| compound | symmetry | theory | G-modulus [GPa] | Young's modulus (Y) [GPa] | Poisson ratio (ν) | mass density [g/cm^3] | bulk modulus B [GPa] | universal anisotropy |
|---|---|---|---|---|---|---|---|---|
| WSeS | P-3m1 | r2SCAN+rVV10 | 40.4 | 97.8 | 0.21 | 8.43 | 40.4 | 5.4 |